HSE06 gives Mo2CuYO8 (P1) a calculated band gap of 1.74 eV. r2SCAN+rVV10 gives ordered SnTe0.75S0.25 (R-3m) a calculated band gap of 0.00 eV. HSE06 gives PuNa2GeS4 (P2/m) a calculated band gap of 0.94 eV. HSE06 predicts that Na2LiNp3Se6 (C2/m) has a calculated band gap of 1.28 eV.